Computed values

crystal; space group; system; functional; electron affinity χ [eV]
SrCuInSe3; P21/m; (001) surface, 17.0 Å film; DFT-HSE06; 4.50
radium cobalt nitride RaCoN3; C2/m; (010) face, 4.5 Å thick; DFT-r2SCAN; 2.12
mercury(II) iodide; -; nanosheet; DFT-PBEsol; 4.38
SnCdAsSb; Cc; (010) face, 4.5 Å thick; DFT-r2SCAN; 4.18
cesium strontium lead selenide Cs2SrPb2Se4; C2/m; (100) face, 8.3 Å thick; BEEF-vdW; 3.12
Ba4GeBr4; C2/m; (001) face, 10.0 Å thick; rev-vdW-DF2; 2.76
LiSrBi intermetallic; Pnma; (100) face, 12.1 Å thick; DFT-HSE06; 3.09
ordered SrSe0.8Te0.2; I4/m; (001) face, 12.6 Å thick; r²SCAN+D3(BJ); 2.15